Calculated properties

DFT-r2SCAN predicts that a Ga atom (bonded to 5 O; 3.75 Å from the defect) at interstitial H (charge -1; as a hydroxyl; nearest metals Zn at 2.6 Å, Zn at 2.6 Å, Zn at 2.6 Å, Zn at 2.7 Å and Zn at 2.7 Å) in a-GaZnO (Ga:Zn = 2:1) (remark: such values missed their lab check; a learned potential made the glass; metals trap two of the electrons, and in HSE06 such forms are almost never as stable as charge +1; includes a lasting rearrangement of the glass) has a nuclear quadrupole coupling constant C_Q of ⁷¹Ga of -14.7 MHz and a quadrupole asymmetry parameter η of 0.35.